{"formula": "Cu4CoSi2S7", "sg": "C2", "xc": "MACE-MPA-0 (machine-learned potential)", "remark": "not the ground state", "formation enthalpy [eV atom⁻¹]": -0.4}
{"formula": "AuInTeSe", "sg": "P4mm", "xc": "PBEsol", "formation enthalpy [eV atom⁻¹]": -0.2}
{"formula": "PtCo3Si8", "sg": "Cmmm", "xc": "LAK", "remark": "doubtful: it includes the strain energy of another functional's geometry", "formation enthalpy [eV atom⁻¹]": -0.2}
{"formula": "Hf3Ti2S5Se5", "sg": "Cm", "xc": "r2SCAN+SOC", "remark": "doubtful: it includes the strain energy of another functional's geometry", "formation enthalpy [eV atom⁻¹]": -1.6}
{"formula": "MgBePb4S6", "sg": "Cm", "xc": "PBEsol", "formation enthalpy [eV atom⁻¹]": -0.7}
{"formula": "HfZrPtTe6", "sg": "P3m1", "xc": "HSE06", "remark": "doubtful: it includes the strain energy of another functional's geometry", "formation enthalpy [eV atom⁻¹]": -0.9}
{"formula": "Al5P3As2", "sg": "C2", "xc": "PBEsol", "formation enthalpy [eV atom⁻¹]": -0.5}
{"formula": "RuCu3Al6", "sg": "P3m1", "xc": "r2SCAN", "formation enthalpy [eV atom⁻¹]": -0.4}